Computed values

Cs4Zn2PbSn (space group Pmmn), (100) surface | r2SCAN meta-GGA | surface energy per unit area 0.1 J m⁻²
PaNbO₅ (space group Pnma) | r2SCAN meta-GGA (remark: with a line 96% as strong at 212 cm⁻¹) | strongest IR peak position 504 cm⁻¹
Fe₈OsAl₆Si₉ (space group P1̄), temperature: 600 | r2SCAN meta-GGA | r2SCAN BTE 4ph share of heat-carrying phonon scattering at T = 600 K 4.6 % | phonon MFP at 50% of cumulative κL at 600 K from the Boltzmann transport equation with r2SCAN 33.2 nm
TiMn3B4 (space group Pm) | r2SCAN meta-GGA | atomic volume 9 Å³/atom